Task: estimate the hybrid DFT (HSE06) result for an aluminum dopant on a silicon site (Al_Si) (site 1 of 2) in AgLaCaSi3 (Fmmm) (sublattice concentration 1/12).
Answer: DOS within ~0.4 eV of EF 0.300 states/eV per atom

Q: What does DFT-LDA give for Ru2Al2Ni (P4/m)?
A: The DOS within ~0.4 eV of EF is 0.682 states/eV per atom.

Task: estimate the HISS result for CuAl2-type NiTa2.
Answer: DOS within ~0.4 eV of EF 0.637 states/eV per atom

Task: estimate the DFT (r2SCAN) result for an arsenic dopant on a chromium site (As_Cr) in L12 Pt3Cr (sublattice concentration 1/8).
Answer: DOS within ~0.4 eV of EF 1.066 states/eV per atom, degree of spin polarisation around EF 48.02 %, total spin moment ms of the cell 22.88 μB and largest local magnetic moment (spin contribution) 3.241 μB

Q: What does DFT (PBEsol) give for V8O (P4_2/mnm)?
A: The DOS within ~0.4 eV of EF is 0.901 states/eV per atom, the modulus of rigidity (Hill average) is 74.50 GPa, the Young's modulus E in the Hill approximation is 200.4 GPa, the elastic tensor component C11 is 317.9 GPa, the elastic tensor component C12 is 178.0 GPa and the elastic tensor component C13 is 149.6 GPa.

Task: estimate the MS-PBEl result for a neutral Au vacancy in Au2GeSb (R-3m) (28-atom cell).
Answer: DOS within ~0.4 eV of EF 0.436 states/eV per atom

Q: What does HSE12s give for a tantalum dopant on a strontium site (Ta_Sr) in PbHgSr (Cmc2_1) (sublattice concentration 1/8)?
A: The DOS within ~0.4 eV of EF is 0.314 states/eV per atom.

Task: estimate the DFT (r2SCAN) result for Zn substituting for Pt in WMoPt2 (P4/mmm) (1 in 16).
Answer: DOS within ~0.4 eV of EF 0.698 states/eV per atom